Crystal; Symmetry; Case; Theory; Remark; Result
Cu4Ni; No. 87; -; DFT-PBEsol; -; density of states within about 0.2 eV of the Fermi level 0.427 states/eV per atom
CaRh2GeP; I4mm; (100) surface, 6.0 Å film; DFT-HSE06; -; work function 4.0 eV
rhombohedral perovskite AlBiO3; -; Sb replacing Al (Sb_Al), 1 in 8; DFT-r2SCAN; -; "lattice constant a 5.505 Å; lattice constant c 13.43 Å; mean distance from the doped site to its 6 nearest neighbours 2.198 Å; change in volume per atom 5.565 %"
Al2AsIn3P4; No. 5; (100) surface, 13.6 Å film; DFT-HSE06; doubtful: it includes the strain energy of another functional's geometry; surface energy 1.5 J/m²
C3Nb5W; No. 156; vanadium replacing W, 1 in 4; DFT-HSE06; -; density of states within about 0.4 eV of the Fermi level 0.292 states/eV per atom
C3SbTi4; No. 194; P replacing C (P_C) (site 1 of 2), 16.7% P; WC; -; density of states within about 0.4 eV of the Fermi level 0.460 states/eV per atom
LaMn3Ge2; P63/mmc; (10-10) surface, 10.5 Å film; DFT-PBEsol; doubtful; "mean distance to the nearest neighbour 2.517 Å; distance between the film's outermost nuclei 9.705 Å; shortest distance between two atoms 2.349 Å"
HfScZr6Sb4P4; Cm; -; DFT-r2SCAN; -; "density 6.749 g/cm³; mean distance to the nearest neighbour 2.689 Å; lattice constant a 27.47 Å; lattice constant b 3.836 Å; lattice constant c 6.651 Å; β of the conventional cell 104.0 °"
Al2TaZn; No. 123; Mo replacing Ta (Mo_Ta), 1 in 8; DFT-r2SCAN; -; substitution energy 0.4 eV
CuMgRhSn; No. 216; (110) surface, 8.9 Å film; r2SCAN+SOC; -; work function 4.1 eV
AlGa3Sr2; No. 187; neutral vacant Al site (Va_Al), 24-atom cell, from the pure elements; DFT-r2SCAN; -; formation energy 1.3 eV
BaCuGa3; No. 107; neutral H interstitial (H_i), 25-atom cell, from the pure elements; DFT-PBEsol; -; formation energy -0.1 eV
Sc4FeRh3; I4/mmm; neutral Sc vacancy, 32-atom cell, from the pure elements; TM; doubtful: it includes the strain energy of another functional's geometry; formation energy 4.5 eV
Br4CaLi2; No. 12; (110) surface, 8.1 Å film; DFT-HSE06; -; ionization potential 7.8 eV
Pd5Ni2; I4/mmm; (100) surface, 5.4 Å film; SevenNet-0 (machine-learned potential); -; surface energy 1.5 J/m²
Mg3RhSc4; No. 123; -; DFT-r2SCAN; doubtful; net magnetic moment 0.0 μB per atom
CuAu2Te4; C2/m; -; DFT-r2SCAN; -; density of states within about 0.4 eV of the Fermi level 0.479 states/eV per atom
PS2Sc4Si; -; film with its surfaces parallel to the (100) planes, about 10 Å thick, with In for the outermost Sc; DFT-r2SCAN; doubtful; density of states within about 0.2 eV of the Fermi level 0.190 states/eV per atom
AlAs2B2P; No. 44; (100) surface, 3.5 Å film; DFT-r2SCAN; -; ionization potential 5.8 eV
Ba2GeO2Te2; P21/m; -; DFT-HSE06; doubtful; hole mass (harmonic mean over directions) 0.791 m_e
Cu4In5PbTi6; No. 38; -; DFT-HSE06; -; calculated band gap 0.0 eV
BiIn4Te2; No. 141; S replacing Te (S_Te), 1 in 8; DFT-r2SCAN; -; substitution energy -0.3 eV
Al5Co4Ni; No. 123; (110) surface, 6.0 Å film; DFT-r2SCAN; -; "mean distance to the nearest neighbour 2.415 Å; distance between the film's outermost nuclei 4.219 Å; shortest distance between two atoms 2.369 Å"
Mn2SiV; No. 216; -; MACE-MPA-0 (machine-learned potential); -; energy of mixing from Mn3Si and V3Si in the Fm-3m structure 24.15 meV/atom